- ReNF (P2_1/c): r2SCAN ρ 10.73 g cm⁻³, cohesion energy 5.38 eV per atom, density of states at the Fermi level 0.27 per eV per atom